2H-MoTe$_{2}$, Co$_{\mathrm{Mo}}$ defect by DD-RSH-CAM (remark: this charge state isn't settled) → d$_{min}$(Co–Te), q = +1 2.71 Å, magnitude of the Co displacement from its lattice site for defect charge +1 0.13 Å, d$_{min}$(Co–Te), q = 0 2.71 Å, magnitude of the Co displacement from its lattice site for defect charge 0 0.09 Å, d$_{min}$(Co–Te), q = -1 2.69 Å, magnitude of the Co displacement from its lattice site for defect charge -1 0.03 Å